A 2D slab of TiSnS4 (+2.4% biaxial strain in its plane) was studied in DFT-r2SCAN, where its conduction band minimum below the vacuum level equals 6.4 eV.
A sheet of Ga2SeS was studied in DFT-PBEsol (remark: doubtful), where its conduction band minimum below the vacuum level equals 3.7 eV.
A sheet of HfSe2 was studied in DFT-PBE, where its conduction band minimum below the vacuum level equals 4.9 eV.
Within revPBE, a sheet of WMoS4 (+1% uniaxial strain along a shortest lattice vector) is found to have a conduction band minimum below the vacuum level of 4.0 eV.
Within rSCAN, a 2D slab of TiSSe (on the lattice of SnSSe) (remark: doubtful) is found to have a conduction band minimum below the vacuum level of 5.7 eV.
A 2D slab of tin(II) oxide (+2.4% biaxial strain in its plane) was studied in WC, where its conduction band minimum below the vacuum level equals 2.5 eV.
A 2D slab of WTeO was studied in DFT-PBE, where its conduction band minimum below the vacuum level equals 3.3 eV.
Within DFT-HSE06, a 2D slab of In3GaSe3S (+1.5% biaxial strain in its plane) is found to have a conduction band minimum below the vacuum level of 4.4 eV.
Within DFT-PBEsol, a 2D slab of CdSeMoO6 (+0.5% biaxial strain in its plane) is found to have a conduction band minimum below the vacuum level of 5.1 eV.
A 2D slab of BiSbSe3 was studied in DFT-PBE, where its conduction band minimum below the vacuum level equals 5.1 eV.
A sheet of ZrS2 (+1.2% uniaxial strain in its plane, at right angles to a shortest lattice vector) was studied in DFT-PBEsol, where its conduction band minimum below the vacuum level equals 5.3 eV.
Within DFT-PBEsol, a 2D slab of GeBi2Te4 is found to have a conduction band minimum below the vacuum level of 4.2 eV.
A 2D slab of HfSeTe (+1.2% biaxial strain in its plane) was studied in DFT-PBE, where its conduction band minimum below the vacuum level equals 4.7 eV.
Within DFT-PBEsol, a 2D slab of PbP is found to have a conduction band minimum below the vacuum level of 4.7 eV.
Within DFT-PBE, a 2D slab of AsSbSTe2 is found to have a conduction band minimum below the vacuum level of 4.2 eV.
A 2D slab of Zr2PtS3Se3 was studied in rVV10, where its conduction band minimum below the vacuum level equals 5.0 eV.
A 2D slab of nickel hexathiohypodiphosphate was studied in revPBE (remark: not the ground state), where its conduction band minimum below the vacuum level equals 5.2 eV.
Within r2SCAN+D3(BJ), a 2D slab of In2TeSe (remark: doubtful) is found to have a conduction band minimum below the vacuum level of 3.9 eV.
Within DFT-HSE06, a 2D slab of molybdenum(IV) telluride (+1% biaxial strain in its plane) is found to have a conduction band minimum below the vacuum level of 3.6 eV.
A 2D slab of WMoTe4 (+6% uniaxial strain along a shortest lattice vector) was studied in DFT-PBE, where its conduction band minimum below the vacuum level equals 4.0 eV.
A 2D slab of germanium(II) selenide was studied in DFT-PBE, where its conduction band minimum below the vacuum level equals 3.4 eV.
Within PW91, a 2D slab of BiSbSeTe2 is found to have a conduction band minimum below the vacuum level of 4.6 eV.
Within DFT-PBEsol, a sheet of MoTe4Br (+2% uniaxial strain in its plane, at right angles to a shortest lattice vector) is found to have a conduction band minimum below the vacuum level of 4.0 eV.
A sheet of Ge2SeTe was studied in PBE0@PBE, where its conduction band minimum below the vacuum level equals 3.0 eV.